First-principles data

compound	space group	method	result
NbVSe2	P6_3/mmc	r²SCAN+rVV10	formation energy from the elements -0.80 eV atom⁻¹
ScMoO3	P-1	DFT-r2SCAN	total magnetic moment per atom 0.00 μB/atom
BiCuNi2O6	Pnma	r²SCAN+U+rVV10	formation energy from the elements -0.90 eV atom⁻¹
In3O5	P-1	DFT-r2SCAN	density ρ 6.42 g/cm3; energy relative to the most stable decomposition products 116 meV/atom; cohesive energy E_c 4.30 eV atom⁻¹